{"formula": "Ir diffusion along the (11-21)[1-100] symmetric tilt grain boundary in hcp Ru", "xc": "RPBE", "remark": "the same calculation in r2SCAN missed its lab check", "ΔE_seg (reference: most stable solute site in bulk Ru, negative = segregation favored) [eV]": 0.00}
{"formula": "Al2O3 on In0.5Ga0.5As(001) (cation-term.)", "case": "O vacancy (charge +2; 0.8 Å into the amorphous Al2O3 from the interface; nearest its centre are In at 2.5 Å, Al at 2.9 Å and O at 2.9 Å) in a stack", "xc": "PBEsol on HSE06 geometries", "remark": "atoms' shifts narrowly missed their lab check; one small model of the interface; the alloy is an ordered stand-in; atoms move off their sites", "initial-state O 1s XPS shift produced by the defect at a single atomic site 3.3 Å from its center [eV]": 0.42, "initial-state O 1s XPS shift produced by the defect at a single atomic site 3.4 Å from its center [eV]": 0.56, "initial-state O 1s XPS shift produced by the defect at a single atomic site 3.7 Å from its center [eV]": 0.50, "initial-state As 3d XPS shift produced by the defect at a single atomic site 3.7 Å from its center [eV]": 0.50, "initial-state As 3d XPS shift produced by the defect at a single atomic site 3.8 Å from its center [eV]": 0.52, "initial-state Al 2p XPS shift produced by the defect at a single atomic site 3.9 Å from its center [eV]": 0.88}
{"formula": "near-interface V_N, Si3N4 on the polar faces of GaN", "case": "5.1 Å into amorphous Si3N4 from interface 1 (Ga face, (0001), of GaN)", "xc": "TASK", "remark": "one site in one model; the glass itself may hold the carrier; includes a wider rearrangement of the stack; its rebonding leaves an atom further out short of a bond; the same calculation in HSE06 missed its lab check", "thermodynamic charge transition level ε(+3/+1) referenced to the GaN valence band maximum [eV]": 0.46}
{"formula": "the reaction CuCl* → Cu* + Cl* on Al/Cu-terminated η2-CuAl(001) (axes b < c < a)", "xc": "r2SCAN+rVV10//rev-vdW-DF2", "remark": "the same calculation in rev-vdW-DF2 missed its lab check", "intrinsic activation energy of the surface step, from the adsorbed reactant [eV]": 0.60, "transition-state energy relative to the gas-phase reactant [eV]": -3.27}